First-principles data

Within r2SCAN, tantalum substituted for silicon at the (114)[1-10] symmetrical tilt grain boundary in C11b-structured WSi2 (most stable site, solute coverage of 1 atom per 0.82 nm²) is found to have a distance from the Ta solute to the nearest Si atom of 2.37 Å, a distance from the Ta solute to the nearest W atom of 2.65 Å, a Bader charge of the tantalum solute of 0.82 e and a Voronoi volume of the Ta solute of 14.9 Å^3.